[r2SCAN+rVV10] rubidium neodymium actinium sulfide Rb3Nd2AcS6 in C2/m (remark: 4f levels left out): energy above hull = 5 meV/atom, density = 4.42 g/cm³
[r²SCAN] LuIn3 in Pm-3m: bulk modulus = 62 GPa
[r²SCAN] BaAgAl6 in P4/mmm: elastic constant (C11) = 111 GPa, elastic constant (C12) = 20.6 GPa, elastic constant (C13) = 48.2 GPa, elastic constant (C33) = 127 GPa, elastic constant (C44) = 39.1 GPa, elastic constant (C66) = 29.9 GPa
[r²SCAN] Mg-Ti-Ir-Zn compound MgTiIrZn in F-43m: calculated band gap = 0.0 eV
[r2SCAN+rVV10] Ba2TeF2 in I4/mmm: distance to the next valence band = 0.00 eV
[r²SCAN] PdSnSb in P21/c: volume = 23 Å³ per atom
[r²SCAN] Sc-Cu-Bi compound Sc5Cu2Bi in I4/mcm: colour CIELAB (L*) = 70, colour CIELAB (a*) = 5, colour CIELAB (b*) = 6, colour CIELAB (C*) = 8
[r2SCAN+rVV10] nickel manganese telluride NiMnTe4 in P2/m: field gradient Vzz (Ni) = 0.62 ×10²¹ V/m², field gradient's asymmetry (Ni) = 0.19, quadrupole coupling size (Ni) = 2.41 MHz, highest NQR line (Ni) = 1.21 MHz, field gradient Vzz (Mn) = -1.08 ×10²¹ V/m², field gradient's asymmetry (Mn) = 0.80
[r2SCAN+rVV10] C24H22N4O6 in P-1: elastic constant (C24) = 17.3 GPa, elastic constant (C25) = 5.3 GPa, elastic constant (C26) = 1.1 GPa, elastic constant (C34) = 19.2 GPa, elastic constant (C35) = 5.2 GPa, elastic constant (C36) = 2.9 GPa
[r2SCAN+rVV10] AgTeF5 in Pnma: electron mass (along a) = 1.0 m_e, electron mass (along c) = 1.1 m_e, electron mass (along b) = 1.4 m_e
[r²SCAN] Ca-Y-Pd compound CaY5Pd6 in Immm: mean Bader basin volume (Ca) = 13.7 Å³, mean Bader basin volume (Y) = 15.5 Å³, mean Bader basin volume (Pd) = 27.7 Å³
[r²SCAN] Sc-Pt-Sn compound Sc2Pt3Sn in P-3m1: mean Bader charge (Sc) = 1.69 e, mean Bader charge (Pt) = -1.33 e, mean Bader charge (Sn) = 0.62 e
[r²SCAN] Zr-In-Ga compound Zr6In5Ga in Immm: volume = 21 Å³ per atom
[r²SCAN] Mg4Ag3Al in P4/mmm: electrons per atom (filled shells, Ag 4d) = 9.9, band centre from the Fermi level (filled shells, Ag 4d) = -5.45 eV, electrons per atom (filled shells, Al 3p) = 3.1, band centre from the Fermi level (filled shells, Al 3p) = -3.04 eV
[r2SCAN+rVV10] cesium copper americium bromide Cs2CuAmBr6 in Fm-3m: quadrupole coupling size (Cu) = 1.88 MHz, highest NQR line (Cu) = 0.942 MHz, field gradient Vzz (Br) = 15.7 ×10²¹ V/m², field gradient's asymmetry (Br) = 0.04, quadrupole coupling size (Br) = 117 MHz, highest NQR line (Br) = 58.5 MHz
[HSE] C6H4S4 in P2_1/c: calculated least direct gap = 2.16 eV, calculated band gap with spin-orbit coupling = 2.16 eV
[r²SCAN] Mg-Pt-In compound Mg3Pt3In in R-3m: reflectance (450 nm) = 52 %, reflectance (550 nm) = 62 %, reflectance (633 nm) = 64 %, reflectance (650 nm) = 65 %
[r2SCAN+rVV10 shifted to the HSE06 gap] cesium bismuth chloride Cs3BiCl6 in C2/c: onset of direct absorption at 1 per μm = 4.87 eV, calculated onset above band gap = 0.20 eV, onset of direct absorption at 10 per μm = 5.02 eV, direct absorption at 589 nm = 0.00 per μm, efficiency of an ideal solar cell 0.5 μm thick by direct absorption = 0.0 %
[r2SCAN shifted to the HSE06 gap] Sr3B2N4 in P2_12_12_1: refractive index at long wavelengths = 1.99, electronic permittivity = 3.95, refractive index at 589 nm = 2.05, birefringence at long wavelengths = 0.204, birefringence at 589 nm = 0.231, Abbe number = 23
[r²SCAN] Ta-Mn-Fe compound Ta3Mn2Fe in P4/mmm: net magnetic moment = 0.1 μB per atom
[r²SCAN] vanadium boride V2B in I4/mcm: interband ε2 (0.5 eV) = 49, interband ε2 (0.75 eV) = 40, interband ε2 (1 eV) = 36, interband ε2 (1.25 eV) = 31, interband ε2 (1.5 eV) = 32, interband ε2 (2 eV) = 31
[r2SCAN+rVV10] C12H10Cl2HgN4O2 in P2/c: mean Bader basin volume (Hg) = 22.8 Å³, mean Bader basin volume (C) = 9.2 Å³, mean Bader basin volume (O) = 17.3 Å³, mean Bader basin volume (N) = 13.1 Å³, mean Bader basin volume (H) = 5.4 Å³, mean Bader basin volume (Cl) = 33.0 Å³
[r²SCAN] La-Pt-Zn-Al compound LaPtZn2Al in Imm2: absorption of a small sphere in water (400 to 700 nm) = 23 μm²/μm³, absorption of a small sphere in water (700 to 1350 nm) = 4.0 μm²/μm³
[r²SCAN] V-Mn-Co compound VMn2Co5 in I4/mmm: states at the Fermi level = 0.62 per eV per atom